First-principles data

* YCoSn (space group Pnma): r2SCAN+rVV10 volume per atom 19.8 Å3/atom
* PdFeOTe (space group P4/nmm), (101) slab, thickness t = 7.0 Å: HSE total magnetic moment per atom 1.05 μB/atom
* Fr₂Se₃ (space group Cmc2₁): HISS computed lowest direct band-gap energy E_dir 2.148 eV
* Cs₂AgAuCl₂Br₄ (space group I4/mmm): GGA-PBEsol Debye temperature from elastic constants 123.8 K
* Tl₃AsSeS₂ (space group Cm): GGA-PBEsol average electron effective mass 0.25 m_0
* FeTi2Si2 (space group C2/m), (010) surface, 5.6 Å film: PET-OMat-S (machine-learned potential) E_surf 2.34 J/m^2
* YScGa (space group P4/nmm): HSE density of states within about 0.2 eV of the Fermi energy 0.760 states/eV per atom
* Zn₂HgS₃ (space group Cmc2₁): HSE ΔH_f -0.73 eV/atom
* Al₄TiGeO₁₀ (space group Amm2): HSE lattice constant a 9.548 Å, b lattice parameter 3.576 Å, lattice constant c 9.333 Å
* MoSeTe (space group Pnnm), two-dimensional crystal, layer number N = 1: LDA computed lowest direct band-gap energy E_dir 1.371 eV
* In₃Ga₂P₅ (space group C2), neutral missing In atom (site 2 of 2), 30-atom simulation cell: GGA-PBEsol net μ_spin per cell 1.031 μ_B, largest local spin magnetic moment μ_spin 0.140 μ_B
* PtPd12Sn3 (space group P4/mmm), Zn substituting for Pd (site 2 of 5), 1 in 24: r²SCAN lattice constant a 4.035 Å, lattice constant c 15.47 Å, average nearest-neighbor distance at the 12-coordinate dopant site 2.788 Å, volumetric strain based on volume per atom -0.080 %